DFT results

At the PBE-D3(BJ) level, SiO2 (ATO, 325 K, 2 bar) shows a framework energy relative to the quartz phase of 8.5 kJ/mol per T.